| Compound | Space group | System | Method | Result |
|---|---|---|---|---|
| Ca5Ge4 | C2/m | neutral germanium vacancy, 4i site at (0.39, 0, 0.39), Ge-rich conditions | r2SCAN meta-GGA | defect formation energy without geometry optimisation 2.03 eV |
| stannite Cu2CdSnS4 | - | neutral cadmium vacancy, in the cadmium-rich limit | r2SCAN meta-GGA | defect formation energy without geometry optimisation 2.34 eV; ΔM_tot 0.0 Bohr magnetons |